Computed values

| Formula | Symmetry | System | Theory | Remark | Result |
|---|---|---|---|---|---|
| 3C-SiC | F-43m | interstitial H, charge -1, no free-carrier scattering, 1e20 defects/cm³ | HSE06 (partly with r2SCAN force constants) + T-matrix and Boltzmann transport | the same calculation in r2SCAN missed its lab check on dopants that give free carriers; the defect's scattering is probably a little low; may not be converged in the phonon mesh | lattice thermal conductivity κ_L at 300 K with the defect modeled as a massless force-constant perturbation 346 W m-1 K-1 |
| BN | F-43m | interstitial O, neutral, 1e20 defects/cm³ | HSE06 (partly with r2SCAN force constants) + T-matrix and Boltzmann transport | the same calculation in r2SCAN missed its lab check; from a small supercell, whose images affect the defect strongly | lattice thermal conductivity κ_L at 300 K with the defect modeled as a massless force-constant perturbation 518 W m-1 K-1 |
| Si | - | Pb_Si center, uncharged | HSE06 (partly with r2SCAN force constants) + T-matrix and Boltzmann transport | the same calculation in r2SCAN missed its lab check; rough, as it's largely extrapolated to long waves | κ_L at 300 K with 1 × 10²¹ defects/cm³ 17.1 W m-1 K-1 |
| ZnO | - | In_Zn center, direction-averaged, q = +1, n_def = 1e20 cm⁻³, carrier-phonon scattering not included | r2SCAN + T-matrix and Boltzmann transport | this method missed its lab check on dopants that give free carriers | lattice thermal conductivity κ_L at 300 K in the mass-only approximation for defect scattering 41.2 W m-1 K-1 |
| beta-Ga2O3 | - | P_Ga center, Ga tetrahedral site, q = +2, defect density 1e20 cm⁻³, without phonon–carrier scattering, orientation-averaged | r2SCAN + T-matrix and Boltzmann transport | this method missed its lab check on dopants that give free carriers | lattice thermal conductivity κ_L at 300 K in the mass-only approximation for defect scattering 18.2 W m-1 K-1 |
| MgO | - | Pt_Mg center, charge q = 0, 2S = 2, n_def = 1×10²⁰ cm⁻³ | PBEsol (partly with r2SCAN force constants) + T-matrix and Boltzmann transport | the same calculation in r2SCAN missed its lab check; leaves out scattering by the defect's spin or reorientation | phonon thermal conductivity at 300 K with mean free paths limited to 20 nm by boundary scattering 17.1 W m-1 K-1; phonon thermal conductivity at 300 K with mean free paths limited to 100 nm by boundary scattering 25.5 W m-1 K-1; phonon thermal conductivity at 300 K with mean free paths limited to 1000 nm by boundary scattering 31.6 W m-1 K-1 |
| zincblende GeSi | - | Zr_Ge center, ordered host, charge-neutral defect with zirconium relaxed off-center, defect density 1E20/cm³ | PBEsol (partly with r2SCAN force constants) + T-matrix and Boltzmann transport | the same calculation in r2SCAN missed its lab check; from a small supercell, whose images affect the defect strongly; the real, disordered material conducts heat much less well | phonon thermal conductivity at 300 K with mean free paths limited to 20 nm by boundary scattering 6.54 W m-1 K-1; phonon thermal conductivity at 300 K with mean free paths limited to 100 nm by boundary scattering 12.0 W m-1 K-1; phonon thermal conductivity at 300 K with mean free paths limited to 1000 nm by boundary scattering 20.6 W m-1 K-1 |
| wurtzite AlN | P63mc | Sb on Al's site, charge -2, no free-carrier scattering, averaged over directions | HSE06 (partly with r2SCAN force constants) + T-matrix and Boltzmann transport | the same calculation in r2SCAN missed its lab check on dopants that give free carriers; the defect's scattering is probably a little low; rough, as it's largely extrapolated to long waves; from a small supercell, whose images affect the defect strongly | κ_L at 300 K with 1 × 10²¹ defects/cm³ 22.5 W m-1 K-1 |